| Crystal | Space group | Case | Theory | Remark | Result |
|---|---|---|---|---|---|
| 4H-SiC | P6₃mc | S–C defect pair (S_C–Cᵢ), at the h site of C, total magnetic moment 1 μ_B for q = +1 and 0 μ_B for q = 0, metastable configuration for q = +1 | r2SCAN | it has rearranged away from the named sites; such barriers missed their lab check, and real ones can be far lower | classical capture barrier from the configuration-coordinate curves (electron capture at charge +1) 2.01 eV; Marcus capture barrier (electron capture at charge +1) 2.23 eV; classical capture barrier from the configuration-coordinate curves (hole capture at charge 0) 0.00 eV; Marcus capture barrier (hole capture at charge 0) 0.00 eV |
| cyclo[CH₂CH₂CH₂CHCH]* → cyclo[CH₂CH₂CHCHCH]* + H* on Ir(100) | - | - | harmonic transition-state theory on optB88-vdW//rev-vdW-DF2 | the same calculation in rev-vdW-DF2 missed its lab check on barriers | log10 of the forward rate constant in s⁻¹ (200 °C) 8.9; log10 of the forward rate constant in s⁻¹ (300 °C) 9.6; log10 of the forward rate constant in s⁻¹ (400 °C) 10.1; log10 of the backward rate constant in s⁻¹ (300 °C, per site at unit coverages) 5.7; log10 of the reaction probability per collision from the gas (300 °C) 0.0 |
| α-cristobalite SiO2(101) with 4.9 single silanols per nm² | - | band of the C-C stretch of CH3 bonded to C (mixed with the C-C stretch of CH2 bonded to C and Si; one mode per cell) at the reacting site after the step O-H* + Si(nPr)(OMe)3 → O-Si(nPr)(OMe)2* + MeOH, 1.6 nm² cell | r2SCAN+rVV10 | the product may have lower forms | mean length of the stretching bonds 1.522 Å; Cartesian force constant between the bond's two atoms (along the bond) 18.7 eV/Å²; share of the named motion in the band 39 % |
| hexagonal La₂O₃ | P-3m1 | Ge dopant on a La site (Ge_La), charge -2, spin 1/2, about C1 symmetry, nucleus: La with 7 O at 2.34 to 2.81 Å, 3.89 Å from the atom with the most spin | HSE06 | this charge is never the stable one; the isotropic part lacks core polarization | isotropic ¹³⁹La hyperfine coupling a 14.8 MHz; axial ¹³⁹La hyperfine coupling b (A∥ = a + 2b) 1.77 MHz |
| bixbyite In2O3 | Ia-3 | Mo on In's site next to N on O's site, charge +1, spin 1/2, on the In site with 6 O at a mean 2.19 Å, about C1 symmetry, nucleus: In with 5 O at 2.16 to 2.19 Å and 1 N at 2.40 Å, 3.31 Å from the atom with the most spin | r2SCAN on HSE06 geometries | the isotropic part lacks core polarization | isotropic ¹¹⁵In hyperfine coupling a 60.0 MHz; axial ¹¹⁵In hyperfine coupling b (A∥ = a + 2b) -0.71 MHz |
| amorphous ternary oxide containing gallium and zinc in a mole ratio of 1 to 2 | - | Ga atom (with a share of the trapped electrons; neighbours O at 1.98, 1.98 and 2.12 Å; nearest metal Ga at 3.11 Å; 2.49 Å from the defect) at interstitial H (charge -1; as a hydroxyl; nearest metals Zn at 2.5 Å, Ga at 2.5 Å, Zn at 2.6 Å, Ga at 2.7 Å and Zn at 2.8 Å) | r2SCAN | such values missed their lab check; a learned potential made the glass; it may ionize in a larger cell; metals trap two of the electrons, and in HSE06 such forms are almost never as stable as charge +1; the sign means little, as η is near 1 | quadrupole coupling C_Q of ⁷¹Ga 19.8 MHz; field-gradient asymmetry η 0.97 |
| rutile SnO₂ | P4₂/mnm | N–N defect pair (N_O–N_O), charge -1, spin 1/2, about Cs symmetry, nucleus: Sn with 5 O at 2.05 to 2.08 Å and 1 N at 2.11 Å, 2.11 Å from the atom with the most spin, mean of 2 alike | PBEsol on HSE06 geometries | the isotropic part lacks core polarization | isotropic ¹¹⁹Sn hyperfine coupling a 317 MHz; axial ¹¹⁹Sn hyperfine coupling b (A∥ = a + 2b) 6.64 MHz |
| reaction in which H₃PO₄ cleaves the B–O bond of the borosilicate glass model fragment B(OH)₂-OSi(OH)₃ in an aqueous medium | - | no added explicit water, 1 mol L⁻¹ etchant, associative reaction path | ωB97M-V/SMD//B3LYP-D4 | this method missed its lab check | Gibbs energy of the reactant complex relative to the separated reactants (25 °C) 6.3 kJ/mol; Gibbs energy of the first transition state relative to the separated reactants (B-O forms and H transfer, 25 °C) 52.2 kJ/mol; Gibbs energy of the intermediate relative to the separated reactants (adduct, 25 °C) 48.9 kJ/mol; Gibbs energy of the second transition state relative to the separated reactants (B-O breaks, 25 °C) 51.7 kJ/mol; Gibbs energy of the product complex relative to the separated reactants (25 °C) 19.9 kJ/mol |
| zinc-blende GaP | F-43m | Sn dopant on a P site (Sn_P), total magnetic moment 1 μB for q = 0 and 0 μB for q = -1 | HSE06 | - | mass-weighted displacement ΔQ between the charge states (0/-1) 1.95 amu^½ Å; largest displacement of an atom between the charge states (0/-1) 0.11 Å |
| Sn-N bond-breaking reaction in wet etching of an oxidized tin nitride surface (modeled as the cluster Sn(OH)₃-NHSn(OH)₃) by aqueous HCl | - | microsolvated by 3 additional H2O, c(preassociated etchant) = 1 mol/L, entering ligand first adds to the metal center | r2SCAN-D4/SMD//B3LYP-D4 | this method missed its lab check; the change with temperature is unreliable; the metal has fewer neighbors than in many solids, so may react far more easily than its film; the metal may hold too few waters; ωB97M-V's barriers on metals are below measured ones; forms with a further bridge, which can be much lower, were left out | log10 of the Eyring rate per bond in s⁻¹ (80 °C, 1 mol/L of preassociated etchant) 1.7 |
| polar orthorhombic (Pca21) ZrO2 with Sr on 6.25% of the cation sites and Nb on 12.5% of the cation sites | - | stress-free, one quasi-random Zr26Nb4Sr2O64 cell | LDA | not checked against measurements | lattice constant a 5.218 Å; lattice constant b 5.026 Å; lattice constant c 5.071 Å |
| beta-Si₃N₄ | - | O–O defect pair (Oᵢ–Oᵢ), total magnetic moment 1 μB for q = -1 and 0 μB for q = -2 | HSE06 | such values missed their lab check | emission width at 0 K (electron capture at charge -1) 0.58 eV; emission width at 0 K (hole capture at charge -2) 0.57 eV |
| InGaZnO4 | P2/m | Ga on Zn's site next to a vacancy of Zn, with its cations ordered, net spin 1 μB at charge 0 and 0 μB at charge -1 | DD-r2SCAN + one-dimensional multiphonon theory with HSE06 coupling | one charge is never the lowest (negative U); from an extrapolated curve; near or past the s-wave limit, so it only shows fast capture; such values missed their lab check badly, and real capture can be far faster | direct multiphonon capture cross-section at 300 K (hole capture at charge -1) 2.7e-14 cm² |
| wurtzite GaN | P63mc | Li on Ga's site next to Sn on Ga's site, in its lowest form at each charge | HSE06 | the spin is unsure; not checked against measurements | transition level above the valence band top at a hydrostatic volume change of -1.5% (+1/0) 0.278 eV; transition level above the valence band top at a hydrostatic volume change of +1.5% (+1/0) 0.329 eV; transition level above the valence band top at -2% biaxial strain in the (001) plane (+1/0) 0.219 eV; transition level above the valence band top at +2% biaxial strain in the (001) plane (+1/0) 0.265 eV; transition level above the valence band top at -1% strain under uniaxial stress along [100] in the most favourable orientation (+1/0) 0.248 eV; transition level above the valence band top at +1% strain under uniaxial stress along [100] in the most favourable orientation (+1/0) 0.273 eV |
| amorphous In-Ga-Zn oxide (In:Ga:Zn = 4:1:1) | - | Zn atom (bonded to 5 O; 2.89 Å from the defect) at interstitial H (charge -1; as a hydroxyl; nearest metals Zn at 2.3 Å, In at 2.6 Å, In at 2.6 Å, Zn at 2.9 Å and In at 3.0 Å) | r2SCAN | such values missed their lab check; a learned potential made the glass; it may ionize in a larger cell; metals trap two of the electrons, and in HSE06 such forms are almost never as stable as charge +1 | quadrupole coupling C_Q of ⁶⁷Zn 11.8 MHz; field-gradient asymmetry η 0.77 |
| cubic ordered AlSb₀.₇₅As₀.₂₅ | P-43m | Ir dopant on an Al site (Ir_Al), chemically ordered alloy | HSE06 | a lower state may be missing | emission width at 300 K (electron capture at charge +1) 0.20 eV |
| bare Al(111) | - | C atom (in C12H10Co2O6; bonded to O and Co; one of 4 alike) of reacted dicobalt hexacarbonyl tert-butylacetylene (rearranged), coverage 0.91 per nm² | PBEsol ΔSCF on r2SCAN+rVV10 geometries | not checked against measurements; other products may be lower | core-level C 1s binding-energy shift (relative to C bonded to O and Co in gaseous CCTBA, a mean over 6 such atoms, after adding the adsorbate-free surface's work function) -2.62 eV |
| antipolar orthorhombic (Pbca) Hf0.75Zr0.25O2 with Si on 6.25% of the cation sites | - | stress-free, one quasi-random Hf23Zr7Si2O64 cell | r2SCAN+rVV10 | not checked against measurements | energy relative to the polar Pca21 phase 10.9 meV per formula unit |
| extra Au atom in OSG (SiCOH) in which one quarter of the bridges are CH₂ | - | charge state +1, ground-state site in each structural model, averaged over models | r2SCAN | the glass is a bond-switching model | Bader charge of Au 0.34 e; net spin moment 0.0 μB |
| single O atom on the (110) facet of RhAl terminated by both Al and Rh, precovered with 8.9 O per square nanometre | - | 1.01 nm² surface supercell | rev-vdW-DF2 | the surface itself rearranges; the layer rearranges into a higher form than its reference, and a lower one may exist; may include a further rebuilding of the surface | shortest bond from adsorbate O to surface Al 1.75 Å; shortest bond from adsorbate O to surface Rh 2.26 Å |
| V_O near the HfSiO₄/Si(001) interface | - | 7.4 Å on the HfSiO₄ side of interface 2, the lower Si(001)/HfSiO₄ interface, site bonded to 1 Hf, 1 Si | HSE06 | one site in one model | net spin moment (charge state +1) 1 μB; shortest distance across the vacancy, Si-Hf (charge state +1) 4.54 Å; largest Hirshfeld spin of one atom, on Si (charge state +1) 0.66 μB |
| amorphous Ga-Zn oxide (Ga:Zn = 2:1) | - | O atom (bonded to 1 Ga and 2 Zn; 3.45 Å from the defect) at an O vacancy (charge +2; the missing O was bonded to 2 Ga and 1 Zn; nearest metals Zn at 2.6 Å, Zn at 3.0 Å, Ga at 3.1 Å, Ga at 3.2 Å and Ga at 3.6 Å) | HSE06 on r2SCAN geometries | such values missed their lab check; a learned potential made the glass | quadrupole coupling C_Q of ¹⁷O 5.11 MHz |
| Cu | Fm-3m | cleavage through a sheet of Mn on Cu sites in the (111) plane, 18.09 Mn per nm² or 1 per primitive cell of the plane, neutral cell, cut between atomic planes 2.06 Å apart, with Mn in the crystal before cleaving | r2SCAN | - | Bader charge of Mn 0.25 e; shortest Mn-Mn distance 2.527 Å; magnetic moment of Mn 3.29 μB; expansion normal to the sheet 0.23 Å |
| gas-phase formation of TaH₄Br and BH₂Br from TaH₃Br₂ and BH₃ via ligand exchange | - | - | collision-limit rate theory on ωB97M-V//ωB97X-D3(BJ) | not checked against measurements; no saddle was found, and the real rate may be far lower; the pair may be trapped as a complex | log10 of an upper bound on the rate constant in cm³ molecule⁻¹ s⁻¹ (100 °C, high-pressure limit) -24.1; log10 of an upper bound on the rate constant in cm³ molecule⁻¹ s⁻¹ (200 °C, high-pressure limit) -20.7; log10 of an upper bound on the rate constant in cm³ molecule⁻¹ s⁻¹ (300 °C, high-pressure limit) -18.5; log10 of an upper bound on the rate constant in cm³ molecule⁻¹ s⁻¹ (400 °C, high-pressure limit) -16.9 |
| amorphous ternary oxide containing indium and zinc in a mole ratio of 1 to 1 | - | O atom (bonded to 3 In and 1 Zn; 3.68 Å from the defect) at interstitial H (charge -1; as a hydroxyl; nearest metals Zn at 2.4 Å, Zn at 2.5 Å, Zn at 2.8 Å, Zn at 2.8 Å and Zn at 2.8 Å) | r2SCAN | such values missed their lab check; a learned potential made the glass; it may ionize in a larger cell; metals trap two of the electrons, and in HSE06 such forms are almost never as stable as charge +1 | quadrupole coupling C_Q of ¹⁷O -2.28 MHz; field-gradient asymmetry η 0.48 |
| cubic AlRu | Pm-3m | migration of the I interstitial, I substituting for Al and displacing it when at rest, top saddle along the 3D diffusion path, I bonded to 4 Ru and 4 Al, host Ru shifted off ideal lattice positions | r2SCAN | - | vibrational energy ħω of I in the fixed host (lower of two modes across the path) 23 meV; vibrational energy ħω of I in the fixed host (higher of two modes across the path) 26 meV |
| F/Si(100) at a coverage of 13.5 atoms/nm² (starting from the clean p(2×2) buckled-dimer surface) | - | one impact of a neutral 5 eV Cl atom, perpendicular incidence, target point 0.1 Å from the highest Si, line 1.30 Å from F lying 0.8 Å above the top and 1.50 Å from F lying 0.6 Å above the top, substrate at 0 K | PBEsol on r2SCAN geometries | not checked against measurements; one trajectory, not a mean | lasting energy change (of the relaxed slab holding the Cl and whatever left it, at rest, over the untouched slab and the free projectile) -2.34 eV |
| solid gallium iPr-guanidinate complex Ga(iPr-guan)3 | - | molecular solid, space group: P-1, formula units per primitive cell: 2, packing: hypothetical, from the In analog | PBE0-D4//rev-vdW-DF2 | the same calculation in rev-vdW-DF2 missed its lab check on differences between like compounds; melting and decomposition are ignored; this method overstates metal-organics' vapor pressures, on average over tenfold | log10 of the vapor pressure in Pa (25 °C) -3.1; log10 of the vapor pressure in Pa (175 °C) 3.8; log10 of the vapor pressure in Pa (225 °C) 5.1; log10 of the vapor pressure in Pa (275 °C) 6.2; sublimation temperature at a vapor pressure of 1 Torr 399 K |
| bare Ag(111) | - | band of the antisymmetric Si-C stretch of CH3 bonded to Si (mixed with the rock of CH3 bonded to Si; one mode per cell) at the reacting site after the step SiMe3(NMe2) → SiMe3* + NMe2*, 1.2 nm² cell | PBEsol | such values missed their lab check in r2SCAN+rVV10; the product may have lower forms | harmonic wavenumber 651 cm-1 |
| gas-phase reaction TiF₄ + PH₃ → Ti(PH₂)F₃ + HF | - | - | ωB97X-D3(BJ) | - | Ti-F distance (reacting bond in the first reactant) 1.74 Å; Ti-F Mayer bond order (reacting bond in the first reactant) 0.98; Hirshfeld charge on the Ti in the first reactant 0.84 e; H-P distance (reacting bond in the second reactant) 1.42 Å; H-P Mayer bond order (reacting bond in the second reactant) 0.98 |
| Pca2₁ Hf₀.₅Zr₀.₅O₂ | - | (011)-oriented film at +2% epitaxial strain, biaxial, one Hf₁₆Zr₁₆O₆₄ special quasirandom structure, uniform switching through the t-phase | LDA | not checked against measurements; the tetragonal structure is distorted | switching barrier 64.6 meV per formula unit; spontaneous polarization (half the charge switched along c) 52.1 μC/cm² |
| clean amorphous Al₂O₃ surface | - | etch step ClF3(g) → ClF2 (on 1 Al and 1 O) + F (on 1 Al) (ClF3 breaking its Cl-F bond), 1.11 nm² supercell | rev-vdW-DF2//r2SCAN+rVV10 | not checked against measurements; one patch of a glass that a learned potential made | adsorption energy before reaction (negative if bound) -1.03 eV |